Simulation summary

r²SCAN run on α-Si3N4 [P31c], interstitial Mg (remark: the guest may have taken a host atom's site; this charge state isn't settled) finished: shortest Mg–N bond length, q = -1 = 1.92 Å, shortest Mg–N bond length, q = -2 = 1.94 Å, shortest Mg–N bond length, q = -3 = 1.94 Å, shortest Mg–N bond length, q = -4 = 1.97 Å